DFT results

Co_Si–V_Si defect complex in CoSi$_2$ [Fm$\bar{3}$m] was studied in r2SCAN (remark: this method missed its lab check on diffusion in compounds; its lowest form is 2 × Si vacancy plus Co interstitial; a lower path may exist), where its migration energy barrier equals 1.59 eV, its activation energy for diffusion (formation + migration), stoichiometric crystal at 300 °C equals 6.16 eV and its energy of the migration saddle point above the unreconstructed defect configuration equals 1.55 eV.
Within RPBE, a missing Al atom in the fcc Al(210) surface (ideal unreconstructed surface, larger cell, N$_{sites}$ = 180) (remark: the same calculation in r2SCAN missed its lab check on pure metals' adatoms; this ideal face wouldn't be stable in equilibrium) is found to have a migration barrier along [001] of 0.51 eV and an energy barrier to migration at right angles to [001] of 0.51 eV.
Within PBEsol, C migration by the vacancy mechanism in HfO2 [Pca21] (path: the lowest for long-range travel along one line, on O's site, paired with a vacancy of O, charge 0) (remark: not checked against measurements) is found to have a migration energy barrier of 1.48 eV.
Within r2SCAN, migration of the gold interstitial in TiN [Fm$\bar{3}$m] (remark: not checked against measurements) is found to have a 3D migration barrier of 1.44 eV, an E$_{sol}$ of Au at the highest saddle point (μ_Au = E$_{bulk}$) of 13.83 eV, a relative energy of the true interstitial configuration, referenced to the most stable configuration with the atom on a host site of 1.15 eV and an interstitial migration energy E$_m$ along a path that never takes a substitutional site of 0.29 eV.
Aluminum diffusion via vacancies in Mo [Im$\bar{3}$m] (substitutional on the Mo site, paired with V_Mo) was studied in RPBE on r2SCAN geometries (remark: not checked against measurements), where its 3D migration barrier equals 1.31 eV, its energy of the highest solute–vacancy exchange transition state above the lowest-energy solute–vacancy pair equals 0.63 eV and its solute–vacancy binding energy (positive = attractive) equals 0.06 eV.
A missing rhodium atom in Rh$_2$Si [Pnma] was studied in r2SCAN (remark: this method missed its lab check on diffusion in compounds), where its E$_m$ (∥ a) equals 1.55 eV, its sum of defect formation energy and migration barrier along a, stoichiometric crystal at 300 °C equals 2.96 eV, its E$_m$ along b equals 0.93 eV, its activation energy for diffusion along b (formation + migration), stoichiometric crystal at 300 °C equals 2.34 eV, its migration energy along the c axis equals 1.55 eV and its activation energy for diffusion along c (formation + migration), stoichiometric crystal at 300 °C equals 2.96 eV.
Migration of the cobalt interstitial in Nb$_2$N [P$\bar{3}$1m] was studied in RPBE on r2SCAN geometries (remark: not checked against measurements; a lower path may be missing), where its activation energy for migration within the (001) plane equals 1.30 eV, its upper bound on the 3D migration barrier equals 2.04 eV and its E$_{sol}$ of Co at the highest saddle point (μ_Co = E$_{bulk}$) equals 4.69 eV.
Within RPBE on r2SCAN geometries, migration of the silver interstitial in ZrN [Fm$\bar{3}$m] (remark: not checked against measurements) is found to have a 3D migration barrier of 1.39 eV, an E$_{sol}$ of Ag at the highest saddle point (μ_Ag = E$_{bulk}$) of 11.30 eV, a relative energy of the true interstitial configuration, referenced to the most stable configuration with the atom on a host site of 0.91 eV and an interstitial migration energy E$_m$ along a path that never takes a substitutional site of 0.48 eV.
a vacant Si site on the Ir/Si-terminated (010) facet of IrSi (structure type MnP) (bulk-truncated surface) was studied in RPBE (remark: the same calculation in r2SCAN missed its lab check on pure metals' adatoms; the perfect crystal would probably distort at 0 K; a lower path may exist; this ideal face wouldn't be stable in equilibrium; the crystal distorts easily, so it may depend on the cell), where its migration barrier along [100] equals 1.20 eV and its energy barrier to migration at right angles to [100] equals 1.26 eV.
Within PBEsol on r2SCAN geometries, migration of the cobalt interstitial in Ti [P6$_3$/mmc] (remark: not checked against measurements; a lower path may be missing; activation energies built on it missed their lab check) is found to have a migration energy along [001] of 0.08 eV and an upper bound on the 3D migration barrier of 0.11 eV.
Within r2SCAN, interstitial Pd in Pd2Al3 [P-3m1] (remark: this method missed its lab check on diffusion in compounds) is found to have an in-plane migration energy E$_m$ (⊥ c) of 2.20 eV and an activation enthalpy of diffusion perpendicular to c, ΔH$_f$ + ΔH$_m$, at stoichiometry and 300 °C of 2.79 eV.
Within HSE06, diffusion of the In$_{\mathrm{Al}}$-V$_{\mathrm{Al}}$ complex in wurtzite AlN (path: the lowest for long-range travel within one plane, charge -3) (remark: not checked against measurements) is found to have a migration energy barrier of 2.40 eV.